DFT results

Substitutional In on the Ag site (In_{Ag}) in Ag2ScSr in P4/mmm, no. 123 (1 in every 16 substituted) was studied in r2SCAN+SOC (remark: doubtful: it includes the strain energy of another functional's geometry), where its substitution energy equals -0.7 eV.

Substitutional O on the H site (O_{H}) in NiLiH3 in Pm-3m, no. 221 (1 in every 24 substituted) was studied in DFT (r2SCAN), where its substitution energy equals -1.7 eV.

Zn substituting for Ga in W3Ga in Pm-3n (1 in 8) was studied in DFT (r2SCAN), where its substitution energy equals 0.5 eV.

Substitutional Cd on the Au site (Cd_{Au}) in Au2NiSc3 in P4/mmm, no. 123 (1 in every 8 substituted) was studied in DFT (r2SCAN) (remark: doubtful), where its substitution energy equals 1.2 eV.

Substitutional Pb on the Ga site (Pb_{Ga}) in GaMnGe in P4/nmm, no. 129 (1 in every 8 substituted) was studied in r2SCAN+rVV10 (remark: doubtful: it includes the strain energy of another functional's geometry), where its substitution energy equals 1.3 eV.

Substitutional Ag on the Pt site (Ag_{Pt}) (next to 12 Pt) in Pt7Mg in Fm-3m, no. 225 (1 in every 28 substituted) was studied in DFT-PBEsol, where its substitution energy equals 0.6 eV.

Within HSE06+D3(BJ), substitutional Al on the In site (Al_{In}) (4-fold site) in In2Te3 in P1, no. 1 (1 in every 14 substituted) is found to have a substitution energy of -0.2 eV.

Within DFT (r2SCAN), Ti substituting for La in KLaS2 in R-3m (1 in 7) is found to have a substitution energy of 3.3 eV.

Within DFT (r2SCAN), Ga substituting for Ge (site 2 of 3) in Ca5Ge3O11 in P-1 (1 in 6) is found to have a substitution energy of 2.3 eV.

Substitutional Li on the Zn site (Li_{Zn}) (site 3 of 3) in Zn3Hg3S4Se2 in Pmm2, no. 25 (1 in every 6 substituted) was studied in DFT (r2SCAN), where its substitution energy equals 0.2 eV.

Substitutional Ag on the Cd site (Ag_{Cd}) in ordered Cd0.25Hg0.75S0.25Te0.75 in Amm2, no. 38 (1 in every 4 substituted) was studied in hybrid DFT (HSE06), where its substitution energy equals 1.3 eV.

Substitutional P on the S site (P_{S}) in ordered W0.5Mo0.5S0.5Se1.5 in Pmm2, no. 25 (1 in every 8 substituted) was studied in mBEEF (remark: doubtful: it includes the strain energy of another functional's geometry), where its substitution energy equals 1.9 eV.